monoclinic SnZnCu2TeSe3 (Cm) by HSEsol → calculated bandgap 0.57 eV
monoclinic Ta2Ca2O7 (P2_1) by an optimally tuned hybrid (PBE-based) → tuned short-range Hartree–Fock exchange fraction 27.6 %, spatial spread of the Wannier orbital on which the hybrid functional is tuned 1.09 Å²
Mg3SiO4F2 norbergite by DFT (r2SCAN) → shear modulus 73 GPa, Young's modulus (Y) 183 GPa
orthorhombic Ti2Pb4Sb2O13 (Imm2) by r2SCAN+rVV10 → net magnetic moment μ 0.00 μB/atom
tetragonal Sr2OTe (P4/nmm) by HSEsol → calculated bandgap 2.70 eV
tetragonal Ba2SeO5 (I4mm) by DFT (r2SCAN) → enthalpy of formation -2.07 eV/atom
antifluorite Rh2As, (3 3 1) surface by DFT (r2SCAN) → surface energy per unit area 1.70 J m-2
rhombohedral NiMgLa2O6 (R-3) by r2SCAN+U → compression modulus 168 GPa